According to r²SCAN shifted to the HSE06 gap, perovskite CuF3K (I4/mcm, #140) has an absorption threshold for vertical transitions at α = 1 μm⁻¹ of 4.47 eV, a theoretical blueshift of the absorption onset from the bandgap of 0.04 eV, an absorption threshold for vertical transitions at α = 10 μm⁻¹ of 4.47 eV, a direct absorption coefficient at 589 nm of 0.00 per μm and an ideal solar cell efficiency for a 0.5 μm thick absorber with direct absorption only of 0.0 %.
According to r²SCAN shifted to the HSE06 gap, AgAsO4Sr (Imma, #74) has an absorption threshold for vertical transitions at α = 1 μm⁻¹ of 4.11 eV, a theoretical blueshift of the absorption onset from the bandgap of 1.05 eV, an absorption threshold for vertical transitions at α = 10 μm⁻¹ of 4.78 eV, a direct absorption coefficient at 589 nm of 0.00 per μm and an ideal solar cell efficiency for a 0.5 μm thick absorber with direct absorption only of 0.3 %.
According to r²SCAN+rVV10 shifted to the HSE06 gap, AgInGa2Br8 (P-3) has an absorption threshold for vertical transitions at α = 1 μm⁻¹ of 4.30 eV, a theoretical blueshift of the absorption onset from the bandgap of 0.51 eV, an absorption threshold for vertical transitions at α = 10 μm⁻¹ of 4.64 eV, a direct absorption coefficient at 589 nm of 0.00 per μm and an ideal solar cell efficiency for a 0.5 μm thick absorber with direct absorption only of 0.0 %.
According to r²SCAN+rVV10 shifted to the HSE06 gap, CaCl6Pu (R-3, #148) has an absorption threshold for vertical transitions at α = 1 μm⁻¹ of 2.85 eV, a theoretical blueshift of the absorption onset from the bandgap of 0.15 eV, an absorption threshold for vertical transitions at α = 10 μm⁻¹ of 3.79 eV, a direct absorption coefficient at 589 nm of 0.00 per μm and an ideal solar cell efficiency for a 0.5 μm thick absorber with direct absorption only of 4.8 %.
According to r²SCAN shifted to the HSE06 gap, NaScCr2O8·2H2O (C2/c, #15) has an absorption threshold for vertical transitions at α = 1 μm⁻¹ of 4.22 eV, a theoretical blueshift of the absorption onset from the bandgap of 0.02 eV, an absorption threshold for vertical transitions at α = 10 μm⁻¹ of 4.32 eV, a direct absorption coefficient at 589 nm of 0.00 per μm and an ideal solar cell efficiency for a 0.5 μm thick absorber with direct absorption only of 0.0 %.
According to r²SCAN+rVV10 shifted to the HSE06 gap, C12H15NO6 (P21) has an absorption threshold for vertical transitions at α = 1 μm⁻¹ of 4.26 eV, a theoretical blueshift of the absorption onset from the bandgap of 0.05 eV, an absorption threshold for vertical transitions at α = 10 μm⁻¹ of 5.21 eV, a direct absorption coefficient at 589 nm of 0.00 per μm and an ideal solar cell efficiency for a 0.5 μm thick absorber with direct absorption only of 0.0 %.
According to r²SCAN shifted to the HSE06 gap, AgLiS (Cmme, #67) has an absorption threshold for vertical transitions at α = 1 μm⁻¹ of 3.32 eV, a theoretical blueshift of the absorption onset from the bandgap of 0.68 eV, an absorption threshold for vertical transitions at α = 10 μm⁻¹ of 3.81 eV, a direct absorption coefficient at 589 nm of 0.00 per μm and an ideal solar cell efficiency for a 0.5 μm thick absorber with direct absorption only of 1.6 %.
At the r²SCAN shifted to the HSE06 gap + spin-orbit coupling level, BiGeO4Rb (P21/m, #11) shows an absorption threshold for vertical transitions at α = 1 μm⁻¹ of 4.17 eV, a theoretical blueshift of the absorption onset from the bandgap of 0.00 eV, an absorption threshold for vertical transitions at α = 10 μm⁻¹ of 4.46 eV, a direct absorption coefficient at 589 nm of 0.00 per μm and an ideal solar cell efficiency for a 0.5 μm thick absorber with direct absorption only of 0.0 %.
At the r²SCAN+rVV10 shifted to the HSE06 gap level, C13H14O5 (P21, #4) shows an absorption threshold for vertical transitions at α = 1 μm⁻¹ of 5.44 eV, a theoretical blueshift of the absorption onset from the bandgap of 0.15 eV, an absorption threshold for vertical transitions at α = 10 μm⁻¹ of 5.88 eV, a direct absorption coefficient at 589 nm of 0.00 per μm and an ideal solar cell efficiency for a 0.5 μm thick absorber with direct absorption only of 0.0 %.
According to r²SCAN+rVV10 shifted to the HSE06 gap, RbBeInCl4 (P21/m) has an absorption threshold for vertical transitions at α = 1 μm⁻¹ of 4.90 eV, a theoretical blueshift of the absorption onset from the bandgap of 0.21 eV, an absorption threshold for vertical transitions at α = 10 μm⁻¹ of 4.99 eV, a direct absorption coefficient at 589 nm of 0.00 per μm and an ideal solar cell efficiency for a 0.5 μm thick absorber with direct absorption only of 0.0 %.
At the r²SCAN shifted to the HSE06 gap level, SrBr2·2H2O (C2/c, #15) shows an absorption threshold for vertical transitions at α = 1 μm⁻¹ of 5.51 eV, a theoretical blueshift of the absorption onset from the bandgap of 0.06 eV, an absorption threshold for vertical transitions at α = 10 μm⁻¹ of 6.31 eV, a direct absorption coefficient at 589 nm of 0.00 per μm and an ideal solar cell efficiency for a 0.5 μm thick absorber with direct absorption only of 0.0 %.
At the r²SCAN shifted to the HSE06 gap level, La3AgSnS7 (P63) shows an absorption threshold for vertical transitions at α = 1 μm⁻¹ of 3.32 eV, a theoretical blueshift of the absorption onset from the bandgap of 0.35 eV, an absorption threshold for vertical transitions at α = 10 μm⁻¹ of 3.56 eV, a direct absorption coefficient at 589 nm of 0.00 per μm and an ideal solar cell efficiency for a 0.5 μm thick absorber with direct absorption only of 2.1 %.
According to r²SCAN shifted to the HSE06 gap, scheelite LuNbO4 (I41/a, #88) has an absorption threshold for vertical transitions at α = 1 μm⁻¹ of 5.55 eV, a theoretical blueshift of the absorption onset from the bandgap of 0.20 eV, an absorption threshold for vertical transitions at α = 10 μm⁻¹ of 5.73 eV, a direct absorption coefficient at 589 nm of 0.00 per μm and an ideal solar cell efficiency for a 0.5 μm thick absorber with direct absorption only of 0.0 %.
At the r²SCAN shifted to the HSE06 gap level, CaO4Sc2 (Pnma, #62) shows an absorption threshold for vertical transitions at α = 1 μm⁻¹ of 5.78 eV, a theoretical blueshift of the absorption onset from the bandgap of 0.56 eV, an absorption threshold for vertical transitions at α = 10 μm⁻¹ of 6.39 eV, a direct absorption coefficient at 589 nm of 0.00 per μm and an ideal solar cell efficiency for a 0.5 μm thick absorber with direct absorption only of 0.0 %.
At the r²SCAN+rVV10 shifted to the HSE06 gap level, BaBiCl6Li (P312, #149) shows an absorption threshold for vertical transitions at α = 1 μm⁻¹ of 4.93 eV, a theoretical blueshift of the absorption onset from the bandgap of 0.02 eV, an absorption threshold for vertical transitions at α = 10 μm⁻¹ of 5.07 eV, a direct absorption coefficient at 589 nm of 0.00 per μm and an ideal solar cell efficiency for a 0.5 μm thick absorber with direct absorption only of 0.0 %.
According to r²SCAN+rVV10 shifted to the HSE06 gap, Fr2LiPS4 (Fddd, #70) has an absorption threshold for vertical transitions at α = 1 μm⁻¹ of 4.21 eV, a theoretical blueshift of the absorption onset from the bandgap of 0.32 eV, an absorption threshold for vertical transitions at α = 10 μm⁻¹ of 5.01 eV, a direct absorption coefficient at 589 nm of 0.00 per μm and an ideal solar cell efficiency for a 0.5 μm thick absorber with direct absorption only of 0.0 %.
According to r²SCAN+rVV10 shifted to the HSE06 gap, C6H4BrClO (P21/c, #14) has an absorption threshold for vertical transitions at α = 1 μm⁻¹ of 4.48 eV, a theoretical blueshift of the absorption onset from the bandgap of 0.00 eV, an absorption threshold for vertical transitions at α = 10 μm⁻¹ of 4.71 eV, a direct absorption coefficient at 589 nm of 0.00 per μm and an ideal solar cell efficiency for a 0.5 μm thick absorber with direct absorption only of 0.0 %.
At the r²SCAN shifted to the HSE06 gap level, LaO9V3 (P21/m, #11) shows an absorption threshold for vertical transitions at α = 1 μm⁻¹ of 4.40 eV, a theoretical blueshift of the absorption onset from the bandgap of 0.20 eV, an absorption threshold for vertical transitions at α = 10 μm⁻¹ of 4.59 eV, a direct absorption coefficient at 589 nm of 0.00 per μm and an ideal solar cell efficiency for a 0.5 μm thick absorber with direct absorption only of 0.0 %.
At the r²SCAN+rVV10 shifted to the HSE06 gap level, BaGa2Se4 (Cccm, #66) shows an absorption threshold for vertical transitions at α = 1 μm⁻¹ of 3.76 eV, a theoretical blueshift of the absorption onset from the bandgap of 0.94 eV, an absorption threshold for vertical transitions at α = 10 μm⁻¹ of 3.93 eV, a direct absorption coefficient at 589 nm of 0.00 per μm and an ideal solar cell efficiency for a 0.5 μm thick absorber with direct absorption only of 0.5 %.
According to r²SCAN shifted to the HSE06 gap, CeO6PaSr2 (P21/c, #14) has an absorption threshold for vertical transitions at α = 1 μm⁻¹ of 2.98 eV, a theoretical blueshift of the absorption onset from the bandgap of 0.00 eV, an absorption threshold for vertical transitions at α = 10 μm⁻¹ of 3.04 eV, a direct absorption coefficient at 589 nm of 0.00 per μm and an ideal solar cell efficiency for a 0.5 μm thick absorber with direct absorption only of 2.6 %.
At the r²SCAN+rVV10 shifted to the HSE06 gap level, BiBr8NaPb2 (P2/m, #10) shows an absorption threshold for vertical transitions at α = 1 μm⁻¹ of 3.47 eV, a theoretical blueshift of the absorption onset from the bandgap of 0.30 eV, an absorption threshold for vertical transitions at α = 10 μm⁻¹ of 3.63 eV, a direct absorption coefficient at 589 nm of 0.00 per μm and an ideal solar cell efficiency for a 0.5 μm thick absorber with direct absorption only of 1.3 %.
According to r²SCAN shifted to the HSE06 gap, monazite-type AsNdO4 (remark: 4f levels left out) has an absorption threshold for vertical transitions at α = 1 μm⁻¹ of 6.60 eV, a theoretical blueshift of the absorption onset from the bandgap of 0.36 eV, an absorption threshold for vertical transitions at α = 10 μm⁻¹ of 7.12 eV, a direct absorption coefficient at 589 nm of 0.00 per μm and an ideal solar cell efficiency for a 0.5 μm thick absorber with direct absorption only of 0.0 %.
According to r²SCAN shifted to the HSE06 gap, AgF8Ra2 (Immm, #71) has an absorption threshold for vertical transitions at α = 1 μm⁻¹ of 3.20 eV, a theoretical blueshift of the absorption onset from the bandgap of 0.40 eV, an absorption threshold for vertical transitions at α = 10 μm⁻¹ of 4.08 eV, a direct absorption coefficient at 589 nm of 0.00 per μm and an ideal solar cell efficiency for a 0.5 μm thick absorber with direct absorption only of 3.7 %.
At the r²SCAN shifted to the HSE06 gap level, AgCs3F5 (P4/mbm, #127) shows an absorption threshold for vertical transitions at α = 1 μm⁻¹ of 4.24 eV, a theoretical blueshift of the absorption onset from the bandgap of 1.26 eV, an absorption threshold for vertical transitions at α = 10 μm⁻¹ of 4.97 eV, a direct absorption coefficient at 589 nm of 0.00 per μm and an ideal solar cell efficiency for a 0.5 μm thick absorber with direct absorption only of 0.2 %.
According to r²SCAN shifted to the HSE06 gap, F6KRu (R-3m, #166) has an absorption threshold for vertical transitions at α = 1 μm⁻¹ of 3.91 eV, a theoretical blueshift of the absorption onset from the bandgap of 0.00 eV, an absorption threshold for vertical transitions at α = 10 μm⁻¹ of 3.93 eV, a direct absorption coefficient at 589 nm of 0.00 per μm and an ideal solar cell efficiency for a 0.5 μm thick absorber with direct absorption only of 0.1 %.
According to r²SCAN shifted to the HSE06 gap, cuspidine-type Ga2O9Pr4 (remark: 4f levels left out) has an absorption threshold for vertical transitions at α = 1 μm⁻¹ of 5.22 eV, a theoretical blueshift of the absorption onset from the bandgap of 0.07 eV, an absorption threshold for vertical transitions at α = 10 μm⁻¹ of 6.07 eV, a direct absorption coefficient at 589 nm of 0.00 per μm and an ideal solar cell efficiency for a 0.5 μm thick absorber with direct absorption only of 0.0 %.
At the r²SCAN shifted to the HSE06 gap level, MoO6PbSe (P-1, #2) shows an absorption threshold for vertical transitions at α = 1 μm⁻¹ of 3.31 eV, a theoretical blueshift of the absorption onset from the bandgap of 0.18 eV, an absorption threshold for vertical transitions at α = 10 μm⁻¹ of 3.78 eV, a direct absorption coefficient at 589 nm of 0.00 per μm and an ideal solar cell efficiency for a 0.5 μm thick absorber with direct absorption only of 2.0 %.
At the r²SCAN shifted to the HSE06 gap level, BaZn2Ti2O7 (Imm2) shows an absorption threshold for vertical transitions at α = 1 μm⁻¹ of 4.64 eV, a theoretical blueshift of the absorption onset from the bandgap of 0.58 eV, an absorption threshold for vertical transitions at α = 10 μm⁻¹ of 4.73 eV, a direct absorption coefficient at 589 nm of 0.00 per μm and an ideal solar cell efficiency for a 0.5 μm thick absorber with direct absorption only of 0.0 %.
According to r²SCAN+rVV10 shifted to the HSE06 gap, Cl6GaNaSn2 (R3, #146) has an absorption threshold for vertical transitions at α = 1 μm⁻¹ of 4.19 eV, a theoretical blueshift of the absorption onset from the bandgap of 0.18 eV, an absorption threshold for vertical transitions at α = 10 μm⁻¹ of 4.24 eV, a direct absorption coefficient at 589 nm of 0.00 per μm and an ideal solar cell efficiency for a 0.5 μm thick absorber with direct absorption only of 0.0 %.
According to r²SCAN shifted to the HSE06 gap, TlGeIO6 (P312) has an absorption threshold for vertical transitions at α = 1 μm⁻¹ of 3.26 eV, a theoretical blueshift of the absorption onset from the bandgap of 0.26 eV, an absorption threshold for vertical transitions at α = 10 μm⁻¹ of 4.11 eV, a direct absorption coefficient at 589 nm of 0.00 per μm and an ideal solar cell efficiency for a 0.5 μm thick absorber with direct absorption only of 2.2 %.
According to r²SCAN+U shifted to the HSE06 gap, goethite (FeHO2) (Pnma, #62) has an absorption threshold for vertical transitions at α = 1 μm⁻¹ of 3.76 eV, a theoretical blueshift of the absorption onset from the bandgap of 0.44 eV, an absorption threshold for vertical transitions at α = 10 μm⁻¹ of 3.92 eV, a direct absorption coefficient at 589 nm of 0.00 per μm and an ideal solar cell efficiency for a 0.5 μm thick absorber with direct absorption only of 0.6 %.
At the r²SCAN shifted to the HSE06 gap level, O5V2 (Fdd2, #43) shows an absorption threshold for vertical transitions at α = 1 μm⁻¹ of 4.40 eV, a theoretical blueshift of the absorption onset from the bandgap of 0.06 eV, an absorption threshold for vertical transitions at α = 10 μm⁻¹ of 4.49 eV, a direct absorption coefficient at 589 nm of 0.00 per μm and an ideal solar cell efficiency for a 0.5 μm thick absorber with direct absorption only of 0.0 %.